Simulation summary

- YCI in C2/m, no. 12, two-dimensional crystal, number of layers: 1: LDA work function 4.65 eV
- Au₂Nb₃, (001)-cut slab, approximately 8 Å thick, with Cd on the outermost Au sites: PBEsol work function 4.19 eV
- pyrite-type SiP₂ in Pa-3, no. 205, (001) facet, slab thickness = 5.7 Å: optB86b-vdW (remark: doubtful) work function 4.84 eV
- AlMoB MAB phase, (001) facet, slab thickness = 4.6 Å: PBEsol (remark: doubtful: the k-mesh, or the interpolation on it, may be too coarse) work function 4.43 eV
- Al₃Cu₄ in R-3m, no. 166, (11-20) facet, slab thickness = 4.0 Å: PBEsol work function 4.47 eV
- AgCo in P-6m2, no. 187, (11-20) facet, slab thickness = 5.3 Å: PBE work function 4.07 eV
- Nb2C, (10-10) film, about 8 Å thick: PBEsol work function 3.35 eV
- Pb₂Ru in P4₂/mnm, no. 136, (100) facet, slab thickness = 6.7 Å: PW91 work function 4.01 eV
- TiSi in Cmmm, no. 65, (010) facet, slab thickness = 16.4 Å: PBEsol work function 3.66 eV
- θ-TaN in P-6m2, no. 187, (11-20) facet, slab thickness = 7.3 Å: PBEsol work function 4.47 eV [lab value: TaN (phase not stated): work function 4.3 eV (film, approximate, gate metal)]
- MoTiN₂ in P-6m2, no. 187, (11-20) facet, slab thickness = 5.8 Å: PBE work function 3.98 eV
- Nb₂CN in Imm2, no. 44, (100) facet, slab thickness = 6.0 Å: r2SCAN work function 4.03 eV
- SnGe₃SSe₃ in R3m, no. 160, two-dimensional crystal, number of layers: 2: LDA (remark: doubtful) work function 5.61 eV
- TaAs in I41md, (110) surface, 6.1 Å film: PBE work function 4.14 eV
- WMo3 in C2/m, (100) surface, 4.4 Å film: r2SCAN work function 4.47 eV
- YCs, (10-10)-cut slab, approximately 8 Å thick, with Na on the outermost Cs sites: PBEsol work function 2.15 eV